DFT results

1. MoHfTi$_2$C$_4$ (No. 10): PBEsol (remark: without LO-TO splitting) highest-frequency Γ mode without LO–TO splitting 733 cm-1
2. AgLi$_3$Br$_3$I (No. 8): HSE06 (remark: without LO-TO splitting) highest-frequency Γ mode without LO–TO splitting 329 cm-1
3. TiZrMoIr (F-43m): PBEsol (remark: without LO-TO splitting) highest-frequency Γ mode without LO–TO splitting 249 cm-1
4. MoSi2-type PdTi$_2$ (No. 139): PET-OMAD-S (machine-learned potential) (remark: without LO-TO splitting) highest-frequency Γ mode without LO–TO splitting 310 cm-1
5. Hf2CuPd (Fm-3m): HISS (remark: without LO-TO splitting) highest-frequency Γ mode without LO–TO splitting 137 cm-1
6. trimagnesium dinitride (No. 194): r²SCAN (remark: without LO-TO splitting) highest-frequency Γ mode without LO–TO splitting 695 cm-1
7. TiRu2In (Fm-3m): PBEsol (remark: without LO-TO splitting) highest-frequency Γ mode without LO–TO splitting 216 cm-1
8. MnSr$_2$O$_2$F$_2$ (No. 139): r²SCAN (remark: not the ground state; doubtful: the run may have ended in a false, metastable or unconverged electronic or spin state; without LO-TO splitting) highest-frequency Γ mode without LO–TO splitting 486 cm-1
9. GaMg$_2$Si (No. 38), -0.75% uniaxial strain along [100]: SevenNet-l3i5 (machine-learned potential) (remark: without LO-TO splitting) highest-frequency Γ mode without LO–TO splitting 288 cm-1
10. Pb$_5$S$_4$Se (No. 12): LDA (remark: without LO-TO splitting) highest-frequency Γ mode without LO–TO splitting 221 cm-1
11. PdCoSi$_4$ (No. 166): PBEsol (remark: without LO-TO splitting) highest-frequency Γ mode without LO–TO splitting 365 cm-1
12. In2BC2 (I4/mmm): PBEsol (remark: without LO-TO splitting) highest-frequency Γ mode without LO–TO splitting 1475 cm-1